Simulation summary

Q: What does hybrid DFT (HSE06) give for Al on Si's site next to N on Si's site in diamond cubic Si [Fd-3m] (charge -1, spin 1/2, about Cs symmetry, nucleus: Si with 4 Si at 2.35 to 2.36 Å, 3.77 Å from the atom with the most spin) (remark: the isotropic part lacks core polarization)?
A: The weakest principal silicon-29 hyperfine coupling is -27.7 MHz, the ²⁹Si hyperfine parameter A_2 (principal values ordered by magnitude) is -29.0 MHz and the largest-magnitude principal value of the ²⁹Si hyperfine tensor is -38.6 MHz.